- gaseous Hf(OEt)4⁺, doublet, cation of: tetraethoxohafnium: ωB97X-D3(BJ) Hirshfeld charge on the Hf atom 0.91 e, least positive Hirshfeld charge on one ethoxo ligand -0.10 e, most positive Hirshfeld charge on one ethoxo ligand 0.40 e, Hirshfeld spin population on the Hf atom 0.01, lowest Hirshfeld spin population on one ethoxo ligand 0.00, highest Hirshfeld spin population on one ethoxo ligand 0.95